Computed values

[r2SCAN+D3(BJ)+SOC] Na3H2F in P-3m1: CBM effective mass = 0.52 m_0
[DFT-LDA] YScSi2 in Amm2, no. 38, at the lattice parameters of YScGe2: N(E) within ~0.2 eV of E_F = 0.618 states/eV per atom, avg. Fermi velocity v_F = 3.763 10⁵ m/s
[MACE-MPA-0+D3(BJ) (machine-learned potential)] Lu2InBiO6 in R3, no. 146 (remark: without LO-TO splitting): highest-frequency Γ mode without LO–TO splitting = 598 cm^-1
[r2SCAN meta-GGA] CaAuInGa in C2/m, at 1.5 GPa: maximum distance from Ga to its first-shell neighbors = 3.045 Å, volume change = -2.065 %
[HSE06 hybrid DFT] ZrPd4Pt4 in Cm: calculated band gap = 0.00 eV
[r2SCAN+D3(BJ)] SeTe2 in P1 (remark: doubtful: the cells may differ in a second way, such as a distortion that only some of them made, so their differences needn't come from the stated change; without LO-TO splitting): highest-frequency Γ mode without LO–TO splitting = 178 cm^-1
[HSE06+D3(BJ)] Ga6Se5S in Cm, no. 8: E_f = -0.69 eV/atom
[PET-MAD-S 1.6 (machine-learned potential)] In5N2PSbAs in Cm, no. 8: E_f = -0.07 eV/atom
[r2SCAN meta-GGA] MgK2ZnH5F in I4mm, no. 107: CBM effective mass = 0.38 m_0
[B3LYP] Y3Sc2InN6 in P2/m, no. 10: calculated band gap = 2.07 eV
[DFT (PBEsol)] B2AsSb in R3m, no. 160, -3% [1-100] uniaxial strain: lowest optical phonon frequency at Γ (imaginary shown as negative) = 107.9 cm^-1, average lattice thermal conductivity at room temperature = 296.1 W/mK, 300 K lattice thermal conductivity (LTC) transverse to the c axis = 347.0 W/mK, κ_L along the c axis at room temperature = 194.2 W/mK, average lattice thermal conductivity of the isotopically pure crystal at room temperature = 365.8 W/mK
[DFT (PBEsol)] ZrSi2C3 in Imm2: θ_D from elastic constants = 543.6 K
[r2SCAN meta-GGA] Mg2NbAu3 in P4/mmm, no. 123: N(E) within ~0.4 eV of E_F = 0.424 states/eV per atom, maximum zone-centre phonon frequency ω_max of the modelled cell = 296.6 cm^-1
[LDA (VWN)] TiAu2 in P4/nmm, no. 129: N(E) within ~0.2 eV of E_F = 0.463 states/eV per atom
[PET-OMat-S (machine-learned potential)] La2AgAu3Si4 in C222: shear sound speed (polycrystalline) = 2.370 km/s, θ_D from elastic constants = 291.1 K
[DFT (PBEsol)] TaMoRu2Au2 in Amm2 (remark: doubtful: the cell and its end members may not have kept one structure): formation energy referenced to the I4mm phases of TaRuAu and MoRuAu = 13.59 meV atom⁻¹
[MACE-MPA-0 (machine-learned potential)] Sc4PdNi2Cu in R-3m, no. 166, +0.5% (10-10) biaxial strain: E(ε) − E(0) = 0.410 meV atom⁻¹, ⟨σ_∥⟩ (tension positive) = 0.771 GPa
[PET-OMat-S (machine-learned potential)] BaHgS2 in R-3m: lowest optical phonon frequency at Γ (imaginary shown as negative) = 55.51 cm^-1
[r2SCAN meta-GGA] K2Mg2Si2O7 in P-31m, no. 162, under 4.5 GPa (remark: without LO-TO splitting): highest-frequency Γ mode without LO–TO splitting = 968 cm^-1
[DFT (PBEsol)] LaSc2NC2 in P-3m1, no. 164 (remark: without LO-TO splitting): highest-frequency Γ mode without LO–TO splitting = 494 cm^-1
[DFT (PBEsol)] ScHf2N in Cmmm, no. 65: E_f = -0.96 eV/atom
[r2SCAN+rVV10] Ba2ZrMnO6 in Fm-3m, no. 225 (remark: not the ground state): net spin moment = 0.30 μB/atom
[HSE06 hybrid DFT] GaAuBi2 in R3m, no. 160, under 6 GPa: lowest optical phonon frequency at Γ (imaginary shown as negative) = 15.15 cm^-1
[PET-OMAD-S+D3(BJ) (machine-learned potential)] BaTiP2S8 in P-3: cell volume per atom = 19.7 A^3/atom